GGA-PBEsol gives Si diffusion along the Σ11 (113)[1-10] symmetric tilt grain boundary in fcc Cu (remark: the same calculation in r2SCAN missed its lab check) a migration barrier of the Si_Cu–V_Cu complex in the [1-10] direction of 0.42 eV, a migration barrier of the Si_Cu–V_Cu complex in the [33-2] direction of 0.81 eV, a barrier to silicon migration by an interstitial or interstitialcy mechanism along [1-10] of 0.97 eV and a barrier to silicon migration by an interstitial or interstitialcy mechanism along [33-2] of 1.26 eV.
GGA-PBEsol predicts that a C_O-V_O pair in theta-Al2O3 (ground-state configuration along the migration path) (remark: depends on the cell's size; not checked against measurements) has a lowest eigenvalue of the elastic dipole tensor in charge state 0 (positive for lattice expansion) of -27.4 eV, a median of the three elastic dipole tensor eigenvalues for the defect with charge 0 (positive when the crystal tends to expand) of 8.0 eV and a highest principal component of the elastic dipole tensor, P_max (charge state 0, positive for expansion of the host) of 19.6 eV.
HISS predicts that Ni_Ga in zinc-blende GaSb in F-43m (overall spin moment 2 μB when the defect charge is -1, 1 μB when it is -2) (remark: such values missed their lab check) has a lattice relaxation energy in charge state -1, starting from the relaxed structure of charge state -2 of 0.13 eV, a Huang–Rhys factor S for relaxation in charge state -1 from the geometry of charge state -2 of 11, an accepting-mode phonon energy ħΩ for charge state -1, along the -1/-2 configuration coordinate of 12 meV, a lattice relaxation energy in charge state -2, starting from the relaxed structure of charge state -1 of 0.12 eV, a Huang–Rhys factor S for relaxation in charge state -2 from the geometry of charge state -1 of 10 and an accepting-mode phonon energy ħΩ for charge state -2, along the -1/-2 configuration coordinate of 11 meV.
r2SCAN+rVV10 with HSE06 band edges + a hydrogenic model with r2SCAN's band mass gives Er on Cd's site in wurtzite CdSe in P63mc (remark: spin-orbit coupling matters here, and is left out; this method missed its lab check; 4f levels left out) a charge-state transition level (+1/0) referenced to the VBM of 1.57 eV and a charge-state transition level (+1/0) under the CBM of 0.02 eV.
r2SCAN ΔSCF on HSE06 geometries gives an O atom (bonded to 1 Si at 1.61 Å and 1 Hf at 2.15 Å with an angle of 125°; 6.3 Å from the defect's centre; 0.7 Å into the amorphous SiO2 from the interface) at interstitial H (charge -1; 0.4 Å into the amorphous SiO2 from the interface) in a stack of o-Hf0.5Zr0.5O2(100) on a-SiO2 (remark: atoms' shifts narrowly missed their lab check; one small model of the interface; the alloy is an ordered stand-in) a ΔBE (O 1s, same atom, with defect minus without) of -0.19 eV.
LAK on r2SCAN geometries gives an H on metal at an O vacancy holding one H (charge -1; with two electrons trapped on metals) in amorphous In-Ga-Zn oxide (In:Ga:Zn = 1:2:1) (remark: such values missed their lab check, which had only other elements; a learned potential made the glass; some sites may ionize in a larger cell; some sites aren't minima in HSE06; some sites include a lasting rearrangement of the glass; most sites are probably less stable than at charge +1) a magnitude of the ²H NQCC C_Q, 28-site average of 0.071 MHz, a smallest absolute ²H quadrupole coupling constant C_Q among 28 sites of 0.030 MHz, a largest absolute ²H quadrupole coupling constant C_Q among 28 sites of 0.092 MHz, a standard deviation (1σ) of the magnitude of the ²H quadrupolar coupling constant C_Q over 28 sites of 0.016 MHz, an average absolute quadrupolar coupling constant C_Q of H-2, 4 sites bonded to 1 Ga of 0.081 MHz and an average absolute quadrupolar coupling constant C_Q of H-2, 5 sites bonded to 2 Ga of 0.081 MHz.
r2SCAN+rVV10//rev-vdW-DF2 predicts that RuF5 adsorbed on Al-terminated RuAl(100) precovered with 4.7 C2H5 per nm² (1.07 nm² cell) (remark: the same calculation in rev-vdW-DF2 missed its lab check on clean surfaces; the layer rearranges into a higher form than its reference, and a lower one may exist; it may split as it lands) has an adsorption energy, with more negative values meaning stronger binding of -8.20 eV and an adsorption energy penalty vs. the clean surface (positive = weaker binding) of 1.01 eV.
RPBE predicts that Ge at the metal/ceramic-type coincidence boundary joining Cu(111) to the Si-terminated (111) face of 3C-SiC (A = 0.72 nm² per solute, coincidence lattice of 13:9 surface meshes, azimuthal rotation 13.9°, SiC strained by -1.4% and -1.4%) (remark: the same calculation in r2SCAN missed its lab check; an idealized interface, with no sites tried inside the SiC; the conductor would break within itself first) has a change in Griffith work of interfacial separation per solute atom (Rice-Wang, negative if embrittling), solute on the copper fracture surface of -0.24 eV.
optB88-vdW//rev-vdW-DF2 gives the reaction Rh(EtCp)(cod)* + O* → Rh(cyclo[C(CHCH3)CHCHCHCH])(cod)* + OH* on Rh(100) (cod: 1,5-cyclooctadiene) (remark: this method puts whole depositions too far uphill; an adsorbed state has a lower form, perhaps behind a barrier; an adsorbate's ring lies on the surface, and has nearly left its metal) a reaction energy relative to isolated adsorbed species, without coadsorbate interactions of -1.95 eV.
HSE gives Cu_i in rhombohedral Bi2Se3 in R-3m a shortest Cu–Se bond length, q = +1 of 2.40 Å.
GGA-PBEsol gives a single Cu atom adsorbed on the Au(111) surface at a biaxial tensile strain of 3% (remark: not checked against measurements) an activation energy for adatom hopping along the easiest direction of 0.122 eV and a surface exchange barrier of 0.589 eV.
RPBE on rescaled PBEsol geometries gives an unsupported (111) film with a thickness of 1.13 nm, made of Pt in Fm-3m (thickness: 5 atomic layers, top-side adsorbate: ordered F at 7.5 atoms/nm², temperature: 300 K, transport direction: [1-21]) (remark: not checked against measurements) a ballistic conductance per unit width at E − EF = -0.2 eV of 22.9 G₀/nm, a ballistic conductance per unit width at E − EF = -0.1 eV of 22.3 G₀/nm, a ballistic conductance per unit width at E − EF = +0.1 eV of 18.4 G₀/nm and a ballistic conductance per unit width at E − EF = +0.2 eV of 15.9 G₀/nm.
harmonic transition-state theory on rev-vdW-DF2 predicts that the surface reaction Al(CH3)2Cl(ads) → Al(CH3)2(ads) + Cl(ads) on Al/Co-terminated CoAl(110) initially covered with CO at 6.6 per nm² (slab area 0.91 × 10⁻¹⁴ cm² per cell) (remark: this method missed its lab check on clean surfaces' barriers; may be too fast, as any rise to the separated fragments isn't counted) has a log10(k1/s⁻¹), forward step, T = 200 °C of 5.8, a log10(k1/s⁻¹), forward step, T = 300 °C of 7.0 and a log10(k1/s⁻¹), forward step, T = 400 °C of 7.9.
r²SCAN predicts that a Zn atom (bonded to 5 O; 2.57 Å from the defect) at interstitial H (charge -1; as a hydroxyl; nearest metals Ga at 2.3 Å, Zn at 2.4 Å, Zn at 2.5 Å, Zn at 2.6 Å and In at 2.6 Å) in amorphous InGaZnO4 (cooled at 3 K/ps) (remark: not checked against measurements; a learned potential made the glass; it may ionize in a larger cell; metals trap two of the electrons, and in HSE06 such forms are almost never as stable as charge +1; without the cell's charged background, about 0.2 eV higher per unit of positive charge; with the core hole its sign may differ) has a Zn 1s XPS binding energy shift (initial-state approximation) referenced to the mean of all Zn sites in the defect-free film of -0.26 eV and an initial-state zinc 1s core-electron binding energy minus that of the same atom without the defect of 0.18 eV.
PBE0-D3(BJ)/SMD//B3LYP-D4 gives the aqueous cleavage of the Si-O bond of Si(OH)3-OGe(OH)3 (a cluster model of SiGe's oxide) by two HF (associative route in 1 M pre-associated etchant with 3 extra explicit solvent waters) (remark: this method missed its lab check; the change with temperature is unreliable; a lower path may exist) a lg(k/s⁻¹) per bond from Eyring theory at 80 °C and c(preassociated etchant) = 1 mol/L of 3.3.
HSE predicts that the N_O defect in a-In-Ga-O (In/Ga = 1/2) (averaged over 3 sites where the replaced O was coordinated by 1 In and 2 Ga) (remark: a learned potential made the glass; not checked against measurements, and a related check on crystals missed) has a V_O filling energy per ½N2 (charge +2 vacant, -1 occupied, εF at the CBM, negative if energy is released) of 0.60 eV.
HSE06+rVV10 on r2SCAN+rVV10 geometries predicts that Cd single atom on defective free-standing 1H-MoSe2 monolayer with a seven-atom vacancy (1 Mo + its 6 Se neighbours) (adatom at its adsorption site, supercell with 74 sheet atoms) has an ε_HOMO relative to E_vac on the atom's side of -5.66 eV and a lowest unoccupied eigenvalue aligned to the electrostatic vacuum potential on the atom's side of -5.25 eV.
DD-PBE0 on HSE06 geometries gives Ca on Ga's site next to Sc on Ga's site in wurtzite GaN in P63mc (charge +1, spin 1, about Cs symmetry) a total spin population on the Ca atoms of 0.08 electrons, a total spin population on the Ga atoms of -0.04 electrons, a total spin population on the N atoms of 1.96 electrons and a total spin population on the Sc atoms of 0.00 electrons.
r2SCAN ΔSCF on r2SCAN+rVV10 geometries predicts that a surface Ti atom (bonded to 5 O, and to Si of the adsorbate; 1.2 Å below the adsorbate-free surface's top heavy atom) beside the adsorbed product of the step Si2Cl6 → SiCl3* + SiCl3* (SiCl3 = trichlorosilyl) on bare rutile TiO2(110) (coverage 0.87 per nm²) (remark: its lab check passed, but had no case like this; the product may have lower forms; less sure for a transition metal in a compound) has an EB(Ti 2p3/2) − EB(substrate Ti 2p3/2) of -0.48 eV, an initial-state term of ΔEB(Ti 2p3/2) relative to the substrate line of -0.28 eV and a final-state contribution to the Ti 2p3/2 core-level shift relative to the substrate peak of -0.20 eV.
r2SCAN on HSE06 geometries gives Ag_Hf in monoclinic HfO2 in P2_1/c (charge 0, spin 1/2, about C1 symmetry, nucleus: O with 1 Ag at 1.97 Å and 2 Hf at 2.09 to 2.12 Å, 2.76 Å from the atom with the most spin) (remark: in a test radical the isotropic part was over 25% off the all-electron value) a ¹⁷O A_iso of -7.54 MHz and an anisotropic ¹⁷O hyperfine coupling constant b (A∥ = a + 2b) of -4.43 MHz.
HSE gives a Nb_Zr-O_i pair in monoclinic ZrO2 in P2_1/c (charge -2, spin 1/2, about C1 symmetry, nucleus: Nb with 8 O at 2.04 to 2.39 Å, part of the defect and with the most spin) (remark: transition-metal guests' couplings missed their lab check; the orbital term is left out, and may be large) an anisotropic hyperfine constant b of ⁹³Nb (A∥ = a + 2b) of 98.4 MHz.
HSE predicts that a La_Zr-V_O pair in zircon (ZrSiO4) (charge 0, spin 1/2, about Cs symmetry, nucleus: O with 1 Si at 1.61 Å, 1 Zr at 2.18 Å and 1 La at 2.31 Å, 5.7 Å from the atom with the most spin) (remark: this charge is never the stable one) has a ¹⁷O A_iso of -6.03 MHz, an anisotropic ¹⁷O hyperfine coupling constant b (A∥ = a + 2b) of -0.71 MHz, a ¹⁷O quadrupole coupling constant of -2.81 MHz, an asymmetry parameter η of 0.48, an atomic spin population (Voronoi partitioning) of 0.004 electrons and a Ns↑ − Ns↓ in the atom's PAW sphere of 0.001 electrons.
TASK on r2SCAN geometries gives β-Ga2O3 (space group C2/m) doped with 6.3×10²⁰ cm⁻³ As substituting for 1.67% of the Ga (ordered array of neutral impurities, 6 nearest-neighbor O, pure host's r2SCAN lattice, local symmetry Cs, spin-orbit coupling neglected) (remark: not checked against measurements; another form is close in energy, and other methods may prefer it) a computed first moment of the As s gap-state energy referenced to the VBM of 1.81 eV, a computed bottom of the As s level in the gap, above the valence band edge of 1.77 eV, a computed top of the in-gap As s band above the valence band maximum of 1.82 eV, an As s gap-state filling of 100 % and a percentage of the As s defect level within the gap projected onto As of 29 %.
HSE06 on r2SCAN geometries gives an In atom (bonded to 5 O; 2.57 Å from the defect) at interstitial H (charge -1; as a hydroxyl; nearest metals Ga at 2.5 Å, In at 2.6 Å, In at 2.7 Å, Zn at 2.8 Å and In at 2.8 Å) in amorphous In-Ga-Zn oxide (In:Ga:Zn = 3:1:1) (remark: such values missed their lab check, which had only other elements; a learned potential made the glass; it may ionize in a larger cell; metals trap two of the electrons, and in HSE06 such forms are almost never as stable as charge +1) a C_Q (e²qQ/h) of ¹¹⁵In of 284 MHz.
r2SCAN ΔSCF on r2SCAN+rVV10 geometries predicts that a C atom (in C2H5; bonded to 3 H and C) of reacted AlEt3 (split into C4H10Al (on Al and N) and C2H5 (on Al)) on bare AlN(10-10) (coverage 1.08 per nm²) (remark: not checked against measurements; other products may be lower) has a C 1s BE shift from gas-phase Et3Al (reference atom: C bonded to 3 H and C) of -0.69 eV, an initial-state term of the C 1s core-level shift versus C with 3 H and C neighbours in AlEt3 vapour of 0.92 eV and a ΔEFS(C 1s) relative to C bonded to 3 H and C in gaseous Al(C2H5)3 of -1.61 eV.
dielectric-dependent range-separated hybrid r2SCAN predicts that In adatom defect on a suspended 1T-SnSe2 monolayer (remark: a shallow level, mostly set by the cell's size; depends on the cell's size; such values missed their lab check) has a charge-state transition level (+1/0) referenced to the VBM of 1.58 eV, a charge-state transition level (+1/0) under the CBM of 0.78 eV and an ε(+1/0) vs. vacuum of -5.46 eV.
binary-encounter-Bethe (BEB) theory on G0W0 levels//ωB97X-D3(BJ) predicts that gaseous Nb(NtBu)Cl2 (name: (tert-butylimido)dichloroniobium) (remark: not checked against measurements) has an electron-impact ionization rate constant (Maxwellian EEDF, Te = 2 eV) of 6.5e-16 m³/s, an electron-impact ionization rate constant (Maxwellian EEDF, Te = 3 eV) of 5.3e-15 m³/s, an electron-impact ionization rate constant (Maxwellian EEDF, Te = 5 eV) of 3.5e-14 m³/s and an electron-impact ionization rate constant (Maxwellian EEDF, Te = 10 eV) of 1.8e-13 m³/s.
transition-state theory with Eckart tunneling on PW6B95-D3(BJ)//ωB97X-D3(BJ) gives the homogeneous gas reaction in which Pt(CH3)2(CO)2 oxidatively adds GeH4 to afford PtH(GeH3)(CH3)2(CO)2 (remark: the same calculation in ωB97M-V missed its lab check on rates; may be far slower at low pressure) a log10 k_HPL at 100 °C (k in cm³/molecule/s) of -26.8, a log10 k_HPL at 200 °C (k in cm³/molecule/s) of -24.0, a log10 k_HPL at 300 °C (k in cm³/molecule/s) of -22.2 and a log10 k_HPL at 400 °C (k in cm³/molecule/s) of -20.9.
ωB97M-V/SMD//B3LYP-D4 gives the aqueous oxidation of the Si-H bond of Si(GeH3)3-H (a cluster model of SiGe) by H2O2 with NH3 (3 further explicit waters, etchant at 1 mol/L, its parts already together, multistep oxidation) (remark: this method missed its lab check; the change with temperature is unreliable; probably too high, as this functional overestimates saddles with a long O-O bond) a Δ‡G at 80 °C (greatest increase from the reactants or any preceding local minimum) of 131.6 kJ/mol and a lg(k/s⁻¹) per bond from Eyring theory at 80 °C and c(preassociated etchant) = 1 mol/L of -6.6.
HSE predicts that oxygen vacancy with incorporated nitrogen near the interface between amorphous Al2O3 and the amorphous InGaZn4O7 beneath it (0.2 angstroms inside the InGaZn4O7 (amorphous) from interface 2) (remark: one site in one model; a metastable level; the glass itself may hold the carrier; includes a wider rearrangement of the stack; this method missed its lab check) has an ε(+3/+2) − E_VBM, a-InGaZn4O7 of 1.92 eV.
RPBE on r2SCAN geometries predicts that vacancy-mediated Os diffusion in Al3Sc in Pm-3m (substitutional on the Al site, paired with V_Al) (remark: the same calculation in r2SCAN missed its lab check) has a Q at fixed vacancy concentration of 2.10 eV.
r2SCAN ΔSCF gives a Cd_In-N_P pair in zinc-blende InP (charge -1, atom: In with 1 N at 2.21 Å and 3 P at 2.59 to 2.60 Å, 2.2 Å from the defect) (remark: such values missed their lab check, which had only other elements; one k-point can split like atoms by about 0.3 eV) an In 3d core-level shift relative to the perfect crystal of -0.19 eV, an initial-state In 3d binding-energy shift with respect to the pristine crystal of -0.28 eV and a screening contribution to the In 3d binding-energy shift with respect to the pristine crystal of 0.09 eV.